Calculated properties

crystal, space group, case, method, remark, result
MoV₄, "R-3m, rhombohedral", "(0001) face, 17.4 Å thick", DFT (PBEsol), -, DOS near EF (about ±0.2 eV) 1.498 states/eV per atom
NiPd₃Co₂, "P3m1, trigonal", "(11-20) face, 5.3 Å thick", DFT (PBEsol), -, DOS near EF (about ±0.2 eV) 1.431 states/eV per atom; spin polarization ratio near the Fermi energy -57.38 %; maximum atom-resolved spin moment 2.003 μ_B
Pd₄Pt₃Hf, "Immm, orthorhombic", "(100) face, 9.8 Å thick", DFT (r2SCAN), -, DOS near EF (about ±0.2 eV) 0.857 states/eV per atom
RhSr₂BaO₅, "Immm, orthorhombic", "(010) face, 5.9 Å thick", r2SCAN+D3(BJ)-ATM, -, DOS near EF (about ±0.2 eV) 0.318 states/eV per atom; spin polarization ratio near the Fermi energy -95.45 %; maximum atom-resolved spin moment 0.463 μ_B
TaTiCN, "R3m, rhombohedral", "(11-20) face, 6.1 Å thick", DFT (PBEsol), -, DOS near EF (about ±0.2 eV) 0.428 states/eV per atom
CaIr2O6, P-31m, "(10-11) surface, 6.6 Å film", DFT (PBEsol), -, DOS near EF (about ±0.2 eV) 0.648 states/eV per atom; spin polarization ratio near the Fermi energy 6.32 %; maximum atom-resolved spin moment 0.175 μ_B
HfSbTe₄, "C2/m, monoclinic", "two-dimensional (2D) nanosheet, 1-layer slab", optB86b-vdW, -, DOS near EF (about ±0.2 eV) 0.411 states/eV per atom
Ag9Cu, P4/m, "(101) surface, 10.1 Å film", HSE12, "doubtful: the k-mesh, or the interpolation on it, may be too coarse", DOS near EF (about ±0.2 eV) 0.211 states/eV per atom